Simulation summary

Within SCAN+rVV10, orthorhombic Ba2HfZrF12 (C222, no. 21) (remark: doubtful: it includes the strain energy of another functional's geometry) is found to have a ΔHf of -4.2 eV/atom. Within r2SCAN, tetragonal Zr5Mo (P4/mmm, no. 123) is found to have a calculated bandgap energy of 0.0 eV. Within rVV10, Pb substituting for Sb (site 2 of 2) in AuSb4Te7 (P-3m1) (1 in 12) is found to have an electronic density of states near the Fermi level (within about 0.4 eV) of 0.458 states/eV per atom. Within MACE-MPA-0 (machine-learned potential), the (010) facet of orthorhombic V9Cu (Cmmm, no. 65) (4.0 Å thick) is found to have a surface energy σ of 2.2 J/m2. Within SevenNet-l3i5 (machine-learned potential), the point defect v_Rb× in tetragonal Rb2PdI2Br4 (I4/mmm, no. 139) (relative to the pure elements, supercell of 36 atoms) is found to have a formation energy E_f of 3.3 eV. The point defect v_Zn× in rhombohedral Mg2YPd4Zn (R-3m, no. 166) (32 atoms per supercell) was studied in MS-B86bl, where its electronic density of states near the Fermi level (within about 0.4 eV) equals 0.422 states/eV per atom. Ni3Si (I4/mmm) was studied in PBEsol, where its calculated bandgap energy equals 0.0 eV. Experimentally, Ni3Si (Pm-3m) has a band gap of 0 eV (metallic, no gap). The point defect Ca_Ba (site 2 of 2) in trigonal Ba3ScZr2O9 (P-3m1, no. 164) (1 in every 6 substituted) was studied in r2SCAN, where its length of lattice vector a equals 5.908 Å, its length of lattice vector c equals 7.230 Å and its per-atom volume change ΔV/V0 equals -1.591 %.